| Crystal | Space group | Functional | Result |
|---|---|---|---|
| V5W2Al | I4/mmm | DFT (r2SCAN) | states at Fermi level with spin-orbit coupling 0.66 per eV per atom; cohesive energy with spin-orbit coupling 5.38 eV/atom |
| AgAu6Sn | P-6m2 | DFT (r2SCAN) | formation energy -0.03 eV per atom |